First-principles data

DFT (r2SCAN) run on Na4BaI5 (space group P4/nmm) finished: magnetization M = 0.1 μ_B/atom
r2SCAN+rVV10 run on FeCl3 (space group C2/m) finished: mass per unit volume = 2.91 g/cc, decomposition energy (negative if stable) = 40 meV per atom, E_coh per atom = 3.33 eV per atom [expt.: FeCl3 (R-3): density = 2.9 g/cm³ (given as specific gravity), cohesive energy = 277 kcal/mol (298 K)]
DFT (PBE) run on GaSCl (space group Pmn21) finished: magnetization M = 0.0 μ_B/atom
DFT (r2SCAN) run on YBeSi (space group I41md) finished: formation enthalpy = -0.7 eV per atom